Calculated properties

According to B3LYP-D4/C-PCM with no outer waters, the [Sc(C10H12N2O8)(H2O)]⁻ anion in water (distorted pentagonal bipyramidal, singlet, ligand bound by 2 amine N and 4 carboxyl O; ligand, in any protonation state: ethylenediaminetetraacetate) has a shortest Sc–O(carboxyl) bond length of 2.083 Å, a longest bond distance between Sc and a carboxyl O of the ligand of 2.149 Å, a Sc–N(amine) distance of 2.421 Å and a Sc–OH₂ distance of 2.219 Å.
According to DFT-HSE06, a Na-on-In substitution in bixbyite In2O3 (In site surrounded by 6 O atoms averaging 2.18 Å away, m_tot(q = -1) = 1 μB, m_tot(q = -2) = 0 μB) (remark: one charge is never the lowest (negative U)) has a trap level Et − Ev (-1/-2) of 1.15 eV and a trap depth Ec − Et (-1/-2) of 1.45 eV.
According to HSE06 on r2SCAN geometries, an O atom (of a hydroxyl; neighbours In at 2.20 Å (which has 6 O), In at 2.21 Å (5 O); H at 1.002 Å; 1.0 Å from the defect) at interstitial H (charge +1; as a hydroxyl; nearest metals In at 2.4 Å, In at 2.6 Å, Ga at 3.0 Å, In at 3.1 Å and In at 3.3 Å) in amorphous In-Ga-Zn-O (In:Ga:Zn = 3:2:1) (remark: such values missed their lab check; a learned potential made the glass) has an electric quadrupole coupling constant C_Q of the O-17 nucleus of 5.06 MHz and a η (EFG) of 0.54.
According to DFT-r2SCAN, a Be-on-In substitution adjacent to an O-on-P substitution in ZB InP (charge 0, C3v symmetry, local vibrational mode: the 8th highest of 8, in a phonon gap) (remark: its lab check passed, but had no case like this) has a harmonic wavenumber shift Δν on substituting ¹⁸O for ¹⁶O at the defect's oxygen site of -9.6 cm^-1.
At the LAK on r2SCAN geometries level, an O atom (bonded to 1 In, 1 Ga and 1 Zn; 3.14 Å from the defect) at interstitial H (charge +1; as a hydroxyl; nearest metals Ga at 2.5 Å, In at 2.7 Å, Zn at 2.7 Å, Zn at 2.7 Å and Zn at 2.9 Å) in amorphous In-Ga-Zn-O (In:Ga:Zn = 1:1:2) (remark: such values missed their lab check; a learned potential made the glass) shows an electric quadrupole coupling constant C_Q of the O-17 nucleus of 4.93 MHz.
According to LAK ΔSCF on r2SCAN geometries, a Zn atom (neighbours O at 1.92, 1.95 and 2.02 Å; H at 1.80 and 1.89 Å; nearest metal Ga at 3.11 Å; 1.79 Å from the defect) at an O vacancy holding two H (charge 0; as two H on metals; the missing O was bonded to 1 In, 1 Ga and 1 Zn; nearest metals Zn at 1.8 Å, Ga at 2.1 Å, In at 2.6 Å, Ga at 3.1 Å and Ga at 3.2 Å) in amorphous In-Ga-Zn oxide (In:Ga:Zn = 1:2:1) (remark: not checked against measurements; a learned potential made the glass) has a Zn 2p BE shift vs. mean Zn BE of the defect-free film of -0.11 eV.
According to RPBE, diffusion of the pair of substitutional Ge and a vacancy on Si sites along the (114)[1-10] symmetric tilt grain boundary in C11b WSi2 (remark: not checked against measurements; may be too low, as the bulk's cell is small) has an energy change on moving the defect from bulk WSi2 to the boundary (negative if energetically favourable) of -2.29 eV.
At the DFT-HSE06 level, Mg on Ga's site with added H near the interface of pseudomorphic Al0.25Ga0.75N on GaN(0001) (4.0 Å into the Al0.25Ga0.75N from interface 1, the Ga face, (0001), of GaN against Al0.25Ga0.75N) (remark: one site in one model; not checked against measurements) shows a ΔE_rxn for passivation at EF = (EC + EV)/2 of GaN (molecular H2 reservoir, negative = exothermic) of -0.08 eV.
At the transition-state theory on PBEsol level, the isolated Co adatom on Pt(111) at an A step (square microfacet) (remark: the same calculation in r2SCAN+rVV10 missed its lab check on barriers) shows a terrace diffusion hop rate per path at 25 °C of 4.5e+08 s⁻¹, a terrace diffusion hop rate per path at 100 °C of 2.7e+09 s⁻¹, a terrace diffusion hop rate per path at 250 °C of 2e+10 s⁻¹ and a terrace diffusion hop rate per path at 400 °C of 6.2e+10 s⁻¹.
According to rev-vdW-DF2, AlH(CH3) on Al-precovered (14.9 nm⁻²), Al-terminated RuAl(100) (1.07 nm² surface supercell) (remark: this method missed its lab check on clean surfaces; the layer is metastable) has a formation energy relative to Al(s) and CH4(g) of 0.21 eV and a ΔE_ads relative to the clean surface (positive = weaker adsorption) of 0.01 eV.
At the r2SCAN molecular dynamics level, the recoil ejection of AlF from the surface of (111)-oriented aluminum with 10.9 × 10¹⁴ fluorine atoms/cm² added to its bare surface (kick along the outward normal to the group AlF as a whole with ligands that it shared with its neighbours, which has 6 Al-Al and 1 F-Al bonds to the surface and whose Al lies 4.28 Å below the highest atom, 0.83 nm² cell at 0 K) (remark: this method missed its lab check on differences between elements' cohesive energies; it probably has to squeeze past another atom; the threshold for a recoil of one of its atoms alone could be quite different) shows a critical recoil energy of 4.26 eV and a threshold recoil energy normalized to the frozen-atom removal energy of 0.93.
At the ωB97M-V//r2SCAN+rVV10 level, the reaction Zr(CF3COO)4* → Zr vacancy + Zr(CF3COO)4(g) at a top Zr atom (originally bonded to 6 F; already out on the surface, 6.4 Å from its lattice site) on fluorinated monoclinic ZrO2(-111), with 18.0 F per nm² (in a rebuilt form of the surface, 1.33 nm² cell) (remark: not checked against measurements; crowded by its periodic images; includes a rearrangement of the surface; the surface has many rebuilt forms, and lower ones may exist; the surface is metastable, as it has a lower form) shows an energy required for desorption of the etch product of 5.04 eV.
According to DFT-r2SCAN, an O vacancy near the interface of SiO2 on the polar faces of GaN (1.1 Å into the amorphous SiO2 from interface 2, the N face, (000-1), of GaN against SiO2, total charge 0, reaction: Si-Si + H2 → Si-H + H-Si) (remark: one path at one site in one model; not checked against measurements) has a forward barrier height of 2.45 eV, an activation energy for the reverse reaction, Ea,r of 1.79 eV and a ΔE_rxn of 0.66 eV.
According to r2SCAN-D4/SMD//B3LYP-D4, Sn–N bond cleavage in Sn(OH)3-NHSn(OH)3 (a cluster model of the oxidized tin nitride surface) by F⁻ in aqueous solution (explicit solvation by 3 further H2O, 1 mol dm⁻³ etchant, mechanism in which the metal first coordinates the new ligand) (remark: this method missed its lab check; includes the metal's uptake of water; the metal may hold too few waters; forms with a further bridge, which can be much lower, were left out) has a ΔG at 25 °C from the separated reactants to the first transition state (Sn–F bond formation with hydrogen transfer) of -91.5 kJ mol⁻¹ and a G_rel(TS2) at 25 °C (Sn–N bond rupture, isolated reactants = 0) of -77.4 kJ mol⁻¹.
At the r2SCAN+rVV10 level, vacancy-compensated Ag-doped Hf0.5Zr0.5O2 (monoclinic, P21/c) with 6.25% Ag on cation sites and 4.69% vacancies on O sites (fully relaxed, single Hf15Zr15Ag2O61 SQS) shows an average clamped static dielectric constant of 17.8, a smallest principal static relative permittivity, strain-clamped of 15.2, an intermediate principal clamped static permittivity ε^S of 18.7 and a maximum principal value of the clamped static dielectric tensor (constant strain) of 19.5.
According to DD-r2SCAN, a P-on-C substitution adjacent to a Sc-on-Si substitution in 4H-SiC (on the quasi-cubic site of C and the quasi-cubic site of Si, net spin 1 μB at charge +1 and 0 μB at charge 0) (remark: from an extrapolated curve; such barriers missed their lab check, and real ones can be far lower) has a classical hole capture barrier at charge 0 from the configuration coordinate diagram of 0.01 eV.
At the DFT-HSE06 level, a Ti-on-Mg substitution in MgZnSe2 in P-4m2, no. 115 (alloy with an ordered atomic arrangement) (remark: this method missed its lab check) shows a most positive stable charge state of 2 e and a lowest stable net charge of 0.00 e.
According to r2SCAN+rVV10, the band of the Si-O stretch of OH bonded to Si (mixed with the motion of the slab's own bonds; 5 modes per cell) at the reacting site after the step O-SiMe3* + Si2Cl6 → O-Si(SiCl3)Cl2* + SiMe3Cl (earlier: SiMe3(NMe2) binds at O-H and loses NMe2 as HNMe2; SiCl3 = trichlorosilyl) on hydroxylated α-cristobalite SiO2(101) (single silanols, 4.9 OH/nm²) (1.6 nm² supercell) (remark: such values missed their lab check in r2SCAN+rVV10; the product may have lower forms) has a harmonic frequency ω of the band's lowest-frequency mode of 942 cm^-1 and a position of the band's highest-lying mode in the harmonic approximation of 985 cm^-1.
At the RPBE//rev-vdW-DF2 level, the reaction Rh(EtCp)(chd)* → Rh(EtCp)* + chd* on Rh(111) precovered with 10.2 H per nm² (1.57 nm² cell, chd: 1,3-cyclohexadiene) (remark: DFT didn't follow the whole path; it binds differently on the clean surface) shows a change in apparent activation energy relative to the clean surface, both measured from the gas phase of 0.82 eV.
According to HSE06 on r2SCAN geometries, an O atom (bonded to 1 Ga and 3 Zn; 2.44 Å from the defect) at an O vacancy holding one H (charge -1; as H on metal; the missing O was bonded to 5 Zn; nearest metals Zn at 2.0 Å, Zn at 2.0 Å, Zn at 2.2 Å, Zn at 2.4 Å and Zn at 2.5 Å) in amorphous oxide of Ga and Zn in the atomic ratio 1:5 (remark: such values missed their lab check; a learned potential made the glass; it may ionize in a larger cell; metals trap two of the electrons, and in HSE06 such forms are almost never as stable as charge +1) has an electric quadrupole coupling constant C_Q of the O-17 nucleus of -3.50 MHz.
At the r2SCAN ΔSCF level, the nearest metal to an H on metal at an O vacancy holding one H (charge +1) in amorphous In-Ga-Zn-O (In:Ga:Zn = 2:1:3) (remark: not checked against measurements; a learned potential made the glass; some sites include a lasting rearrangement of the glass) shows a 1σ width of the In 3d core-level shift (CLS) distribution for the 7 sites where that species is In of 0.26 eV and a 1σ width of the Zn 2p core-level shift (CLS) distribution for the 10 sites where that species is Zn of 0.25 eV.
At the HSE06 (partly with r2SCAN force constants) + T-matrix and Boltzmann transport level, a Co-on-In substitution in zinc blende InAs in F-43m, no. 216 (defect conc. 1E20/cm3, q = -1, 3 unpaired e⁻, excl. free-carrier scattering) (remark: the same calculation in r2SCAN missed its lab check on dopants that give free carriers; the defect's scattering is probably a little low; leaves out scattering by the defect's spin or reorientation) shows a 300 K lattice thermal conductivity with phonon MFPs boundary-limited to 20 nm of 3.07 W/mK, a 300 K lattice thermal conductivity with phonon MFPs boundary-limited to 100 nm of 6.70 W/mK and a 300 K lattice thermal conductivity with phonon MFPs boundary-limited to 1000 nm of 14.0 W/mK.
At the optB88-vdW//rev-vdW-DF2 level, the dissociation of adsorbed SiF2I into adsorbed SiF2 and I on the Co/Si-terminated CoSi2(110) surface (remark: the same calculation in rev-vdW-DF2 missed its lab check) shows an activation barrier relative to the adsorbed reactant of 0.12 eV.
According to r2SCAN ΔSCF on r2SCAN+rVV10 geometries, a surface Ti atom (bonded to 5 N, and to O of the adsorbate; 0.3 Å above the adsorbate-free surface's top heavy atom) beside intact adsorbed MoOCl4 on bare TiN(100) (coverage 0.86 per nm²) (remark: its lab check passed, but had no case like this; partly dissociated, with a bond stretched by over 18%; may be in another magnetic state; may include a change of magnetic state) has a ΔEB(Ti 2p3/2) relative to the substrate line of -0.08 eV and a Ti 2p3/2 core-level shift from the substrate line (final-state part only) of -0.38 eV.
At the TASK on r2SCAN geometries level, Si3Ge (P-4m2) with Ga on 1.56% of the Ge sites (1.9×10²⁰ cm⁻³) (ordered alloy, periodic array of neutral dopants, at the undoped r2SCAN lattice, no spin-orbit coupling) (remark: the same calculation in HSE06 missed its lab check) shows a conductivity effective mass along c for the undoped host with rigid bands at the same hole concentration of 0.283 m_0 and a Drude optical mass transverse to c for the rigid valence bands of the undoped host with the same number of holes of 0.288 m_0.
According to PBE0-D3(BJ)/SMD//B3LYP-D4, aqueous-phase acid hydrolysis by H3O⁺ of the Si–O linkage in titanium silicate modeled as the cluster SiF3-OTi(OH)3 (with 3 extra explicit water molecules and 1 M etchant, via an associative route) (remark: this method missed its lab check; includes the metal's uptake of water; the metal may hold too few waters; forms with a further bridge, which can be much lower, were left out) has a free energy of the pre-reaction complex with respect to the isolated reactants at 25 °C of 8.1 kJ mol⁻¹, a Gibbs free energy of the first transition state (Si-O bond formation) relative to the separated reactants at 25 °C of 35.7 kJ mol⁻¹, a G(first intermediate, adduct) − G(separated reactants) at 25 °C of 25.8 kJ mol⁻¹, a ΔG of TS2 vs. separated reactants (H transfer, 25 °C) of 27.5 kJ mol⁻¹, a second-intermediate free energy referenced to the free reactants (adduct, 25 °C) of 23.2 kJ mol⁻¹ and a relative Gibbs energy of TS3 (Si-O scission, 25 °C, separated reactants = 0) of 50.4 kJ mol⁻¹.
According to RPBE ΔSCF on r2SCAN+rVV10 geometries, an N atom (in C2H6N; bonded to 2 C, and to 2 Ta of the surface) of the adsorbed product of the step Hf(NMe2)4 → Hf(NMe2)3* + NMe2* on clean (110) surface of tantalum (adsorbate coverage of 0.81 per nm²) (remark: not checked against measurements; the product may have lower forms) has a BE(N 1s) + Φ(adsorbate-free surface) − BE(N 1s, N bonded to 2 C and Hf in Hf(NMe2)4 gas) of 0.36 eV.
According to DFT-PBEsol, Ruddlesden-Popper Sr5Ti4O13 ((001) film clamped to the lattice of LaNiO3, space group Ccce, the ideal Ruddlesden-Popper cell's axes a ≤ b, single domain at 0 K and fixed strain) (remark: the same calculation in r2SCAN+rVV10 missed its lab check) has an isotropic average of the static dielectric tensor of 92.7, a static relative permittivity along the film normal of 87.6, a static k-value in the a direction of 95.2, a static dielectric constant along b of 95.2 and a static k value in the c direction of 87.6.
At the harmonic transition-state theory on rev-vdW-DF2 level, the reaction CH2C(CH)CH2* → CH2CCH* + CH2* on Hf/N-terminated HfN(100) (remark: this method missed its lab check on barriers) shows a log10 k_fwd (s⁻¹) at 200 °C of -3.9, a log10 k_fwd (s⁻¹) at 300 °C of -0.9, a log10 k_fwd (s⁻¹) at 400 °C of 1.2 and a 300 °C reverse rate constant per site at unit coverages, log10(k/s⁻¹) of 4.3.
At the r2SCAN ΔSCF on r2SCAN+rVV10 geometries level, a surface Zn atom (bonded to H and 2 O; 0.3 Å above the adsorbate-free surface's top heavy atom) beside reacted Si2H6 (split into H4Si2 (on O and Zn) and 2 × H (on Zn)) on adsorbate-free wurtzite-type ZnO(10-10) (adsorbate coverage of 0.75 per nm²) (remark: its lab check passed, but had no case like this; other products may be lower) shows a ΔEB(Zn 2p3/2) relative to the substrate line of 0.46 eV, a Zn 2p3/2 initial-state shift vs. the substrate line of 0.54 eV and a Zn 2p3/2 core-level shift from the substrate line (final-state part only) of -0.08 eV.
According to HSE06 on r2SCAN geometries, a Ga atom (bonded to 4 O at 1.81 to 1.87 Å) (the highest in coupling of 4 such) in amorphous oxide of Ga and Zn in the atomic ratio 2:1 (no defects, quench #6) (remark: such values missed their lab check; a learned potential made the glass) has a C_Q(⁷¹Ga) of -13.8 MHz.
According to harmonic transition-state theory on optB88-vdW//rev-vdW-DF2, the decomposition of SiH3Cl* to SiH3* + Cl* over silicon-terminated tetragonal MoSi2(112) with preadsorbed fluorine (16.9 atoms/nm²) (1.24 nm² surface supercell) (remark: the same calculation in rev-vdW-DF2 missed its lab check on clean surfaces' barriers; the layer has a lower arrangement that the search missed; the surface itself rearranges; may include a further rebuilding of the surface) has a log10 of the reactive sticking probability at 300 °C, assuming no blocking by the layer of -25.4.